Calculated properties

We ran SevenNet-l3i5 (machine-learned potential) on Sn$_{4}$NiPd$_{2}$ (R-3m) and found that its lowest zone-center optical phonon frequency (negative if imaginary) is 53.92 cm-1. We ran HSE06 on Ba2PtCuSb2 (P-6m2) and found that its lowest zone-center optical phonon frequency (negative if imaginary) is 45.64 cm-1. When Ti$_{6}$C$_{5}$N (C2/m) is calculated with SevenNet-0 (machine-learned potential), the lowest zone-center optical phonon frequency (negative if imaginary) is 130.8 cm-1. We ran PET-OMat-S (machine-learned potential) on HfNb4N5 (C2/m) and found that its lowest zone-center optical phonon frequency (negative if imaginary) is 88.14 cm-1. When Sc$_{2}$Ba$_{3}$O$_{7}$ (I4/mmm) is calculated with MACE-MPA-0 (machine-learned potential), the lowest zone-center optical phonon frequency (negative if imaginary) is 52.63 cm-1. We ran PET-OMAD-S (machine-learned potential) on PtSc$_{6}$Te$_{2}$ (P-62m) and found that its lowest zone-center optical phonon frequency (negative if imaginary) is 71.46 cm-1. When Al$_{2}$MgGeO$_{6}$ (R-3) is calculated with PBEsol, the lowest zone-center optical phonon frequency (negative if imaginary) is 203.8 cm-1, the direction-averaged optical dielectric constant is 3.180, the strong-absorption edge at α = 10 × 10⁴ cm⁻¹ is 5.349 eV, the reflectance R at λ = 589 nm is 8.819 %, the refractive index at a wavelength of 589 nm is 1.845 and the 589 nm extinction coefficient is 0.000. We ran AM05 on Rb$_{2}$SCl$_{4}$ (I4/mmm) and found that its lowest zone-center optical phonon frequency (negative if imaginary) is 36.77 cm-1.